DFT results

Formula; Space group; Case; Method; Remark; Result
ordered inverse spinel magnesium indate; P4_122; compare: mixture; LDA against the same mixture relaxed again; -; E(compound) − E(competing-phase mixture) in DFT-LDA 34 meV per atom
ZrAsP; P4/nmm; -; r2SCAN meta-GGA; -; "shear elastic modulus 47 GPa; elastic modulus 126 GPa"
Y2CdWO7; Cmcm; -; r2SCAN meta-GGA; -; "crystal density 6.67 g/cm3; energy above the convex hull of competing phases 67 meV per atom; atomization energy per atom 6.24 eV per atom"
Cu5SeS2; Cmc21; -; r2SCAN meta-GGA; -; bulk elastic modulus 79 GPa
Ni15CuSb4; P4/mmm; -; r2SCAN meta-GGA; -; enthalpy of formation -0.07 eV per atom
CsBiWO6; Pnma; -; r2SCAN meta-GGA; -; enthalpy of formation -1.81 eV per atom
Cs2Au; P6_3/mmc; -; r2SCAN+rVV10; the magnetic order is undecided; "maximum local magnetic moment 0.02 μ_B; μ_0M_s 0.03 T; unsigned degree of spin polarisation at EF 20 %"
Pb2GaTaO6; R3; neutral missing O atom, O-rich limit; r2SCAN meta-GGA; -; ΔEf 4.94 eV
Er3O3SeCl; R-3m; -; vdW-DF-cx; -; "crystal density 7.95 g/cm3; energy above the convex hull of competing phases 1 meV per atom"
Ni5Pt3; Cmmm; -; r2SCAN meta-GGA; -; total magnetic moment per atom 0.68 Bohr magnetons per atom
La2BeO4; P-6m2; -; r2SCAN+rVV10; -; enthalpy of formation -3.26 eV per atom
CuMg15Ni16O32; I4/mmm; -; r2SCAN+U; -; calculated bandgap energy 0.85 eV